## amorphous indium gallium zinc oxide (In:Ga:Zn = 3:2:1 in atomic ratio) with interstitial hydrogen, q = +1, hydroxyl, r(O–Zn) = 1.95 Å, r(O–Ga) = 1.99 Å, r(H···O) = 1.97 Å for the next-nearest O
r2SCAN meta-GGA results
remark: a learned potential made the glass; this method's wavenumbers just missed their lab check
harmonic O–H stretch wavenumber: 3568 cm^-1
r(O–H): 0.972 angstrom
H Bader charge: 0.57 e

## intergranular diffusion of Co along the Σ9 (221)[1-10] symmetric tilt boundary in fcc Cu
DFT (PBEsol) results
remark: the same calculation in r2SCAN missed its lab check
activation energy for diffusion along [1-10] (including any defect formation energy): 1.16 eV
activation energy for diffusion along [11-4] (including any defect formation energy): 1.16 eV
activation energy difference relative to bulk diffusion, along the easiest direction: -1.20 eV
lowest grain-boundary diffusion activation energy relative to bulk, including the segregation energy: -1.20 eV

## NbAl3 in I4/mmm, cleavage on the (100) plane, D022 structure, cut between atomic planes 1.92 Å apart, with Nb and Al outermost on both sides
RPBE on rescaled r²SCAN geometries results
remark: not checked against measurements
Griffith work of fracture after relaxation in a 1×1 in-plane cell (both fracture surfaces together): 3.74 J/m²
unrelaxed cleavage energy (total for both faces): 3.83 J/m²
ideal cleavage strength (rigid separation, estimated at the opening where the r2SCAN stress peaks): 27.2 GPa

## H3O⁺-promoted acid hydrolysis of the Si–N bond at the Si(NH2)2-NH unit of the silicon nitride model ring Si(NH2)2NH(SiH2NH) in water, associative pathway, 3 additional explicit waters, etchant concentration 1 mol/L
ωB97M-V/C-PCM//B3LYP-D4 results
remark: this method missed its lab check
ΔG(separated reactants → adduct Int4) at 25 °C: -105.0 kJ mol⁻¹
Gibbs free energy at 25 °C of the fifth transition structure (breaking Si–N bond) referenced to the infinitely separated reactants: -100.1 kJ mol⁻¹
free energy of the product complex with respect to the isolated reactants at 25 °C: -168.3 kJ mol⁻¹

## gas-phase reaction Cu(hfac)(NCMe) → Cu(hfac) + MeCN, NCMe: acetonitrile, hfac: hexafluoroacetylacetonato
a collision-limit estimate on CCSD(T)//PBE0-D3(BJ) results
remark: not checked against measurements
log10 of the upper limit to the high-pressure-limit rate constant (s⁻¹) at 200 °C: 1.2
log10 of the upper limit to the high-pressure-limit rate constant (s⁻¹) at 300 °C: 3.9
log10 of the upper limit to the high-pressure-limit rate constant (s⁻¹) at 400 °C: 5.8

## rhombohedral Zr2Be17 in R-3m, after r2SCAN structural relaxation
LAK + Boltzmann transport with a constant mean free path results
remark: the same calculation in r2SCAN missed its lab check
ordinary Hall coefficient for B ∥ a and ω_cτ ≪ 1 at 295 K (R_H < 0 for electrons): 1.60 ×10⁻¹⁰ m³/C
ordinary Hall coefficient R_0 in the low-field limit (T = 295 K, H ∥ c, negative for electrons): 0.831 ×10⁻¹⁰ m³/C
ordinary Hall effect (OHE) coefficient averaged over orientations at 295 K (weak field, negative for electrons): 1.34 ×10⁻¹⁰ m³/C

## CH3CCH adsorbed on δ-Ni2Si(100) (b < a < c setting) with Ni termination
optB88-vdW//rev-vdW-DF2 results
remark: the same calculation in rev-vdW-DF2 missed its lab check
adsorbate binding energy (negative = attractive): -1.88 eV
ΔE_f [CH4(g)/H2(g) reference]: 2.89 eV

## amorphous In-Ga-Zn-O (In:Ga:Zn = 1:1:2), Zn atom (bonded to 4 O at 1.93 to 2.11 Å) (the lower in coupling of 2 such), undefected host, quenched structure no. 2
r²SCAN with semicore states results
remark: such values missed their lab check; a learned potential made the glass
C_Q (e²qQ/h) of ⁶⁷Zn: -25.2 MHz

## rock salt AlN with B on 2.08% of the cation sites, stress-free, one quasi-random Al47BN48 cell
r²SCAN+rVV10 results
remark: not checked against measurements
cell length a: 4.036 angstrom

## Rh(cod)Cp adsorbed on Rh(211), cod: 1,5-cyclooctadiene
rev-vdW-DF2 results
remark: this method missed its lab check on binding energies
harmonic ΔG_ads at 200 °C, 10 Pa: -1.80 eV
harmonic ΔG_ads at 300 °C, 10 Pa: -1.50 eV
harmonic ΔG_ads at 400 °C, 10 Pa: -1.19 eV

## one absorbed water molecule (undissociated or split into a hydroxyl pair) in an amorphous oxide with cation ratio In:Ga:Zn = 4:1:1, charge 0, as two hydroxyls, with O bonded to In at 2.06 Å, In at 2.18 Å, and O bonded to Zn at 1.98 Å, In at 2.10 Å
r2SCAN meta-GGA results
remark: a learned potential made the glass
ω_max of the defect (harmonic, host fixed): 2973 cm^-1
mean QTAIM charge of those O atoms: -1.29 e

## acid dissociation [NbO(H2PO4)(OH)2(H2O)2] ⇌ [NbO(HPO4)(OH)2(H2O)]⁻ + H2O + H⁺ in aqueous solution, ligand, in any protonation state: phosphate
ωB97M-V/C-PCM//B3LYP-D4 with no outer waters and a literature proton hydration energy results
remark: the same calculation in ωB97M-V/SMD missed its lab check
acid ionization constant (pK_a) at 25 °C: -2.1

## Pt(CH3)(ads) → Pt(CH2)(ads) + H(ads) on Si-terminated PtSi(011) (axes b < a < c)
harmonic transition-state theory on optB88-vdW//rev-vdW-DF2 results
remark: the same calculation in rev-vdW-DF2 missed its lab check on barriers; the barrier may be too low, as DFT didn't follow the whole path
log10 of the forward rate constant in s⁻¹ at 200 °C: 3.7
log10 of the forward rate constant in s⁻¹ at 300 °C: 5.2
log10 of the forward rate constant in s⁻¹ at 400 °C: 6.2
log10 k_b (s⁻¹ per site, unit coverages) at 300 °C: 6.4

## clean TiN (100) facet, reaction MoF6 → MoF5* + F* at a full inhibitor layer of aniline (bound by aniline → C6H6N* + ½ H2; 4.5 per nm²), 1.78 nm² supercell
optB88-vdW//r²SCAN+rVV10 results
remark: not checked against measurements; the top may be a constrained point on the way into the layer
transition-state energy referenced to the reactants at infinite separation: 0.39 eV
E_TS(inhibited) − E_TS(uninhibited), each at its best site: 4.35 eV

## the aqueous oxidation of the Ge-H bond of GeH(GeH3)2-H (a cluster model of germanium) by H2O2, 4 further explicit waters, etchant at 1 mol/L, one-step oxidation
LC-ωPBE-D3(BJ)/SMD//B3LYP-D4 results
remark: this method missed its lab check; the change with temperature is unreliable; B3LYP-D4 and ωB97M-V disagree, so the saddle may be misplaced; ωB97M-V's barriers for Ge and SiGe are far above those from measured etch rates
log10 of the per-bond transition state theory rate in s⁻¹ at 80 °C in 1 M etchant: -15.0

## amorphous In-Ga-Zn oxide (In:Ga:Zn = 10:1:1), In atom (bonded to 5 O; 3.51 Å from the defect) (the higher in coupling of 2 such) at interstitial H (charge +1; as a hydroxyl; nearest metals In at 2.5 Å, In at 2.7 Å, Zn at 2.7 Å, In at 2.9 Å and In at 3.1 Å)
LAK on r²SCAN geometries results
remark: such values missed their lab check, which had only other elements; a learned potential made the glass
¹¹⁵In nuclear quadrupole coupling constant (C_Q): 178 MHz

## a shorted capacitor of wurtzite Al0.67Sc0.33N (0001) between Ta(111) electrodes, 8 cation planes thick, ordered alloy with zigzag chains of the rarer cation, bcc Ta strained to fit the film, single domain
PBEsol with a finer k-mesh on r²SCAN+rVV10 geometries results
remark: the same calculation in r2SCAN+rVV10 missed its lab check; the electrode is strained by up to 5.3%; an electrode reconstructed; an interface reacted; includes any change in the interface's bonding
change in the interfacial barrier E_C − E_F on ferroelectric switching (P away from minus toward the electrode): 0.43 eV

## Ru(0001) (clean surface), tricarbonyl(trimethylenemethane)ruthenium adsorbed on a full inhibitor layer of pivalic acid (bound by tBuCOOH → C5H9O2* + ½ H2; 3.8 per nm²), less one molecule per cell,, 1.57 nm² slab cell, gas phase at 10 Pa
transition-state theory on optB88-vdW//r²SCAN+rVV10 results
remark: not checked against measurements; it binds more strongly between the inhibitors; with estimated vibrations
log10(equilibrium coverage) of the molecularly adsorbed species at 250 °C, as a fraction of sites and with reactions neglected: -7.8

## Σ5 (210)[001] symmetric tilt coincidence-site-lattice boundary in CsCl-type RuAl with Cl occupying the Al site, replacing aluminum 2.1 Å from the grain-boundary plane, one solute atom for every 1.19 nm²
r2SCAN meta-GGA results
remark: not checked against measurements
E_seg relative to a substitutional site in bulk RuAl (negative if bound): -0.49 eV

## OH-terminated amorphous HfO2 (6.7 OH nm⁻²), reaction O-H* + Hf(NMe2)4 → O-Hf(NMe2)3* + HNMe2 (Hf(NMe2)4 = tetrakis(dimethylamido)hafnium) at a full inhibitor layer of butylphosphonic acid (bound by BuPO3H2 + OH* → PC4H10O3* + H2O; 3.3 per nm²), less one molecule per cell,, 1.19 nm² slab cell, gas phase at 10 Pa
transition-state theory on optB88-vdW//r²SCAN+rVV10 results
remark: not checked against measurements; one patch of a glass that a learned potential made; with estimated vibrations
Arrhenius activation energy for reaction from the adsorbed state (250 °C): 0.17 eV
log10 of the forward rate constant from the adsorbed state (s⁻¹) at 250 °C: 6.9
log10 of the reaction probability at 250 °C: -0.3

## ZrSiO4 in I41/amd, La on Si's site
HSE06 hybrid DFT results
remark: less sure for a partly filled d or f shell; the host's gap may be too narrow; not checked against measurements
(-/+) CTL above the VBM: 2.07 eV
(-/+) CTL below the CBM: 4.38 eV

## short-circuited Fe/BaTiO3/Fe heterostructure (tetragonal P4mm film, all layers (001)-oriented), abrupt interfaces, bcc Fe metal strained to match a single-domain, BaO-terminated film of 17 cation planes
HSE06 band edges on the r²SCAN+rVV10 line-up results
remark: this method missed its lab check; sensitive to the k-mesh; carriers spilled into the film in r2SCAN+rVV10, so barriers and fields reflect a pinned band edge, not the interface
n-type Schottky barrier with polarisation pointing away from the interface: 0.17 eV
Φ_n (P pointing toward the interface): 0.20 eV
hole injection barrier at the electrode from which the polarization points away: 3.14 eV
hole Schottky barrier height with polarization pointing toward the interface: 3.11 eV

## wurtzite Al0.75Sc0.25N with zirconium substituted on 12.5% of cation sites and a compensating cation-vacancy concentration of 4.17% of cation sites, zero stress, single Al28Sc12Zr6N48 SQS, homogeneous polarization switching via the nonpolar h-BN-like phase
r²SCAN+rVV10 results
saddle-point volume per cation site: 22.70 Å^3
lattice parameter ratio c/a of the transition-state structure: 1.288
calculated bandgap energy (at the transition state): 2.15 eV

## OH-terminated amorphous SiO2 (4.1 OH nm⁻²), 1-octanethiol adsorbed, 2.90 nm² supercell
transition-state theory on HSE06-D3(BJ)//r²SCAN+rVV10 results
remark: not checked against measurements; one patch of a glass that a learned potential made; the slab has a lower form
Arrhenius activation energy for molecular desorption (250 °C): 1.07 eV
decadic logarithm of the molecular desorption rate constant in s⁻¹ at 150 °C: 5.6
decadic logarithm of the molecular desorption rate constant in s⁻¹ at 250 °C: 8.1
decadic logarithm of the molecular desorption rate constant in s⁻¹ at 350 °C: 9.7
decadic logarithm of the molecular desorption rate constant in s⁻¹ at 450 °C: 10.9